Calculated properties

LDA run on In₄NPAs₂ [R3m], -2% uniaxial deformation along [11̄00] finished: atomic volume = 23 Å^3/atom